Simulation summary

| crystal | system | method | remark | harmonic wavenumber (intensity-weighted mean) [cm-1] |
|---|---|---|---|---|
| α-cristobalite SiO2(101) with 4.9 NH2 per nm² | band of the antisymmetric N-H stretch of NH2 bonded to Si (2 modes per cell) at the reacting site after the step N-H* + HfCl4 → N-HfCl3* + HCl, 1.6 nm² cell | PBEsol | such values missed their lab check in r2SCAN+rVV10; one of several forms of this termination; the product may have lower forms | 3476 |